DFT results

| Formula | Case | Functional | Bader charge of the reacting Zn atom in the activated complex [e] | Bader charge of the reacting S atom in the activated complex [e] | Bader charge of the reacting C atom in the activated complex [e] | Bader charge of the reacting Cl atom in the activated complex [e] |
|---|---|---|---|---|---|---|
| zb-ZnS(110), bare | etch step CH3Cl(g) → CH3 (on 1 S) + Cl (on 1 Zn) (CH3Cl breaking its C-Cl bond), 1.22 nm² surface cell | r²SCAN+rVV10 | 1.00 | -0.82 | 0.04 | -0.51 |